NbMoS₄, isolated sheet, uniaxial strain of -0.75% in the sheet plane, transverse to the shortest primitive vector / PBE / density of states within about 0.2 eV of the Fermi level 0.486 states/eV per atom